| Compound | Symmetry | System | Functional | Result |
|---|---|---|---|---|
| LaRhGa₄Si₂ | P4/mmm | - | PBEsol+DMFT | largest lasting magnetic moment of any d shell in the paramagnetic regime 0.000 μB; highest instantaneous on-site magnetic moment of the d electrons 1.137 μB; quasiparticle mass enhancement 1/Z 1.008 |
| BaCrS₃ (101̄0) | P6₃/mmc | 5.7 Å thick | PBEsol+DMFT | largest lasting magnetic moment of any d shell in the paramagnetic regime 2.199 μB; highest instantaneous on-site magnetic moment of the d electrons 2.659 μB |
| MnRuBiP3 | Pm | - | PBEsol+DMFT | largest lasting magnetic moment of any d shell in the paramagnetic regime 0.745 μB; highest instantaneous on-site magnetic moment of the d electrons 1.978 μB; quasiparticle mass enhancement 1/Z 1.523 |
| FeRh2In | Fm-3m | - | PBEsol+DMFT | largest lasting magnetic moment of any d shell in the paramagnetic regime 3.046 μB; highest instantaneous on-site magnetic moment of the d electrons 3.157 μB |
| Mn2ZnC | R-3m | - | PBEsol+DMFT | largest lasting magnetic moment of any d shell in the paramagnetic regime 1.486 μB; highest instantaneous on-site magnetic moment of the d electrons 2.354 μB; quasiparticle mass enhancement 1/Z 3.483 |
| Co₃GaAl₂In | C2/m | - | PBEsol+DMFT | largest lasting magnetic moment of any d shell in the paramagnetic regime 0.250 μB; highest instantaneous on-site magnetic moment of the d electrons 1.353 μB; quasiparticle mass enhancement 1/Z 1.564 |
| TaRh₃ | - | slab cut parallel to the (111) plane, ~11 Å thick, outermost Rh replaced by Co | PBEsol+DMFT | largest lasting magnetic moment of any d shell in the paramagnetic regime 0.676 μB; highest instantaneous on-site magnetic moment of the d electrons 1.583 μB; quasiparticle mass enhancement 1/Z 1.846 |
| TiPt3Cu2 | P2/m | - | PBEsol+DMFT | largest lasting magnetic moment of any d shell in the paramagnetic regime 0.090 μB; highest instantaneous on-site magnetic moment of the d electrons 1.557 μB; quasiparticle mass enhancement 1/Z 1.050 |
| CrN (chromium nitride) | I4/mmm | Ni_Cr, on 1 of 16 sublattice sites | PBEsol+DMFT | largest lasting magnetic moment of any d shell in the paramagnetic regime 2.731 μB; highest instantaneous on-site magnetic moment of the d electrons 2.978 μB |
| Sr₂Ni₂S₅O | Amm2 | - | PBEsol+DMFT | largest lasting magnetic moment of any d shell in the paramagnetic regime 0.150 μB; highest instantaneous on-site magnetic moment of the d electrons 1.066 μB; quasiparticle mass enhancement 1/Z 1.183 |
| Ni | Fm-3m | Mg substituting for Ni, 1 in 27 | PBEsol+DMFT | largest lasting magnetic moment of any d shell in the paramagnetic regime 0.308 μB; highest instantaneous on-site magnetic moment of the d electrons 1.041 μB |
| MgHfFe₄ | F4̄3m | Fe_Hf⁰, supercell of 24 atoms | PBEsol+DMFT | largest lasting magnetic moment of any d shell in the paramagnetic regime 2.319 μB; highest instantaneous on-site magnetic moment of the d electrons 2.638 μB |
| Ti2IrRhCo2Al2 | P-4m2 | - | PBEsol+DMFT | largest lasting magnetic moment of any d shell in the paramagnetic regime 0.674 μB; highest instantaneous on-site magnetic moment of the d electrons 1.551 μB |
| Co₂Sb₃ | R3̄c | Sbᵢ⁰, supercell of 30 atoms | PBEsol+DMFT | largest lasting magnetic moment of any d shell in the paramagnetic regime 0.159 μB; highest instantaneous on-site magnetic moment of the d electrons 1.347 μB |
| Mg₇TiH₁₆ | Fm3̄m | - | PBEsol+DMFT | largest lasting magnetic moment of any d shell in the paramagnetic regime 1.507 μB; highest instantaneous on-site magnetic moment of the d electrons 2.049 μB |
| CuPtF6 | R-3 | Bi substituting for Pt, 1 in 4 | PBEsol+DMFT | largest lasting magnetic moment of any d shell in the paramagnetic regime 0.948 μB; highest instantaneous on-site magnetic moment of the d electrons 0.989 μB |
| ZrPtNi₄ | F4̄3m | Ni_Pt⁰, supercell of 24 atoms | PBEsol+DMFT | largest lasting magnetic moment of any d shell in the paramagnetic regime 0.439 μB; highest instantaneous on-site magnetic moment of the d electrons 1.045 μB |
| Fe₃CoP₄ | Pm | V_P⁰ (site 4 of 4), supercell of 32 atoms | PBEsol+DMFT | largest lasting magnetic moment of any d shell in the paramagnetic regime 0.702 μB; highest instantaneous on-site magnetic moment of the d electrons 1.758 μB |
| Lu₂Ni₂In | - | slab cut parallel to the (100) plane, thickness t ≈ 7 Å | PBEsol+DMFT | largest lasting magnetic moment of any d shell in the paramagnetic regime 0.045 μB; highest instantaneous on-site magnetic moment of the d electrons 1.002 μB; quasiparticle mass enhancement 1/Z 1.095 |
| YNb₂Fe₂ | I4/mmm | - | PBEsol+DMFT | largest lasting magnetic moment of any d shell in the paramagnetic regime 0.164 μB; highest instantaneous on-site magnetic moment of the d electrons 1.792 μB |
| V₄AgTe₈ | I4̄m2 | - | PBEsol+DMFT | largest lasting magnetic moment of any d shell in the paramagnetic regime 1.630 μB; highest instantaneous on-site magnetic moment of the d electrons 2.387 μB |
| Ba₂LaFe₃O₉ | P3̄m1 | V_Fe⁰ (site 2 of 2), supercell of 45 atoms | PBEsol+DMFT | largest lasting magnetic moment of any d shell in the paramagnetic regime 3.756 μB; highest instantaneous on-site magnetic moment of the d electrons 3.916 μB |
| V₃S₄ (trivanadium tetrasulfide) | P6₃/m | N_S (4-fold site), on 1 of 16 sublattice sites | PBEsol+DMFT | largest lasting magnetic moment of any d shell in the paramagnetic regime 0.425 μB; highest instantaneous on-site magnetic moment of the d electrons 1.879 μB |
| quaternary Heusler TiFeCoSn | - | - | PBEsol+DMFT | largest lasting magnetic moment of any d shell in the paramagnetic regime 0.850 μB; highest instantaneous on-site magnetic moment of the d electrons 1.845 μB; quasiparticle mass enhancement 1/Z 2.272 |